[r2SCAN] CdTe (F-43m), Frank partial of vacancy type, Burgers vector 1/3⟨111⟩, line along ⟨110⟩, fault plane (111), lowest core structure found, dipole array with cores 22 Å apart (remark: not checked against measurements): d_min(Cd-Te) at the Te core = 2.70 Å, max. Cd-Te bond length, Te core = 3.32 Å, smallest Te-Te bond distance at the Te core = 2.78 Å, longest Te–Te bond length in the Te dislocation core = 2.83 Å